Simulation summary

a-InGaZnO4 with 6.9 surface OH sites per nm², band of the antisymmetric C-H stretch of CH3 bonded to Sn (4 modes per cell) at the reacting site after the step O-SnMe3* + H2O → O-SnMe2(OH)* + CH4 (earlier: SnMe4 binds at O-H and loses Me as CH4), in-plane cell area of 1.2 nm²
functional: r2SCAN+rVV10
remark: not checked against measurements; one small patch, and a learned potential made the glass; the product may have lower forms
infrared intensity (per cell, field normal to the surface): 3.1 km/mol

bare molybdenum (110) substrate, band of the rock of CH3 bonded to three Mo (the higher in wavenumber of 2 such; one mode per cell) at the reacting site before the step Me* → CH2* + H* (earlier: Me is adsorbed alone), in-plane cell area of 1.1 nm²
functional: rev-vdW-DF2
remark: not checked against measurements
infrared intensity (per cell, field normal to the surface): 0.0 km/mol

Si(100)-(2×1) with 0.5 ML OH and 0.5 ML H (one of each on every dimer, OH all on one side of the row), band of the Si-O stretch of OH bonded to Hf and Si (one mode per cell) at the reacting site after the step O-H* + HfCl4 → O-HfCl3* + HCl, in-plane cell area of 1.2 nm²
functional: r2SCAN+rVV10
remark: not checked against measurements; the product may have lower forms
infrared intensity (per cell, field normal to the surface): 34 km/mol

Ru(0001) with hcp-site O at one-quarter-monolayer coverage in a (2×2) arrangement, band of the symmetric C-H stretch of CH3 bonded to In (2 modes per cell) at the reacting site after the step InMe3 → InMe2* + Me*, in-plane cell area of 1.0 nm²
functional: DFT-PBEsol
remark: not checked against measurements; another conformer than in r2SCAN+rVV10; the product may have lower forms
infrared intensity (per cell, field normal to the surface): 3.5 km/mol

a-SiO2 with 4.1 surface OH sites per nm², band of the O-H stretch of weakly hydrogen-bonded OH bonded to Si (one mode per cell) at the reacting site after the step O-H* + O-Si(nPr)Cl2* → (O)2Si(nPr)Cl* + HCl (earlier: Si(nPr)Cl3 binds at O-H and loses Cl as HCl), in-plane cell area of 1.5 nm²
functional: r2SCAN+rVV10
remark: not checked against measurements; one small patch, and a learned potential made the glass; the product may have lower forms
infrared intensity (per cell, field normal to the surface): 68 km/mol

bare aluminum (111) substrate, band of the rock of CH3 bonded to N (the highest in wavenumber of 3 such; one mode per cell) at the reacting site before the step SiMe3* → SiMe2* + Me* (earlier: SiMe3(NMe2) dissociates at its bond to NMe2), in-plane cell area of 1.1 nm²
functional: r2SCAN+rVV10
remark: not checked against measurements
infrared intensity (per cell, field normal to the surface): 1.5 km/mol

Ge(100)-(2×1), with one SH and one H on each dimer, and every SH on the same side of the row, band of the Hf-N stretch of N bonded to two C and Hf (mixed with the rock of CH3 bonded to N; symmetric N-C stretch of CH3 bonded to N; 2 modes per cell) at the reacting site after the step S-H* + Hf(NMe2)4 → S-Hf(NMe2)3* + HNMe2, 1.3 nm² cell
functional: r2SCAN+rVV10
remark: not checked against measurements; the product may have lower forms
infrared intensity (per cell, field normal to the surface): 6.2 km/mol

hydroxylated α-Al2O3(1-102) with terminal and bridging OH densities of 4.1 and 4.1 nm⁻², band of the Al-O stretch of OH bonded to Al (5 modes per cell), in-plane cell area of 1.2 nm²
functional: r2SCAN+rVV10
remark: not checked against measurements
infrared intensity (per cell, field normal to the surface): 180 km/mol